compound	space group	case	method	remark	result
corundum-type In2O3	R-3c	Au substituting for In, 1 in 12	DFT (r2SCAN)	-	net spin moment of the cell 2 μB; largest spin moment on one atom 0.884 μB
ScYLa2O6	R3	Ti on the La site (Ti_La) (site 2 of 2), 1 in every 6 substituted	PBEsol+SOC	-	net spin moment of the cell 0.996 μB; largest spin moment on one atom 0.722 μB; largest orbital moment on one atom, in size 0.001 μB
monoclinic AlNbO4	C2/m	P substituting for O (site 1 of 4), 1 in 32	DFT (r2SCAN)	-	net spin moment of the cell 1 μB; largest spin moment on one atom 0.424 μB
Ba2OsHO6	Cm	Rb substituting for Ba, 1 in 10	r2SCAN+D3(BJ)	not the ground state	net spin moment of the cell 4 μB; largest spin moment on one atom 0.410 μB
Sn3Br2I4	P-3m1	Se substituting for Br, 12.5% Se	hybrid DFT (HSE06)	doubtful	net spin moment of the cell 0.996 μB
α-SnS	Pnma	Re substituting for Sn, 1 in 16	DFT (PBEsol)	doubtful: the moment doesn't fit the electron count, so bands are partly filled on this k-mesh	net spin moment of the cell 0.889 μB; largest spin moment on one atom 0.502 μB
Cu2KRb3P2	Pm	neutral vacancy on the Rb sublattice (V_Rb) (site 3 of 3), 32-atom supercell	DFT (PBEsol)	doubtful	net spin moment of the cell 0.244 μB; largest spin moment on one atom 0.026 μB
NiMg2Br6	C2/m	Te on the Br site (Te_Br) (next to 2 Mg and 1 Ni), 1 in every 18 substituted	rVV10	-	net spin moment of the cell 5 μB; largest spin moment on one atom 1.417 μB
CoSc2Mg	P4/mmm	Hf on the Sc site (Hf_Sc), 1 in every 16 substituted	HISS	-	net spin moment of the cell 9.131 μB; largest spin moment on one atom 1.750 μB
ilmenite TiNiO3	-	Mn on the Ti site (Mn_Ti), Mn doping level: 7.14%	DFT (PBEsol)	not the ground state	net spin moment of the cell 31 μB; largest spin moment on one atom 2.583 μB
AlAu	Pnma	Fe on the Au site (Fe_Au), Fe doping level: 6.25%	hybrid DFT (HSE06)	doubtful	net spin moment of the cell 1.732 μB
YCu2O4	C2/c	Ag substituting for Cu, 1 in 8	HSE12s	doubtful: the cell isn't fully relaxed	net spin moment of the cell 4 μB; largest spin moment on one atom 0.787 μB